DFT results

Task: estimate the PBEsol result for antifluorite dilithium telluride (space group Fm-3m) (at 1.5 GPa).
Answer: bulk elastic modulus 33 GPa

Task: estimate the MACE-MPA-0 (machine-learned potential) result for ScYAlN3 (space group P3m1).
Answer: bulk elastic modulus 181 GPa

Q: What does rev-vdW-DF2 give for Si2CSn (space group Fmm2)?
A: The bulk elastic modulus is 90 GPa.

Task: estimate the PBEsol result for α-quartz silicon(IV) oxide.
Answer: bulk elastic modulus 32 GPa
In the lab, SiO2 (P3221) shows a bulk modulus of 36.5 GPa (quartz, isotropic polycrystalline average).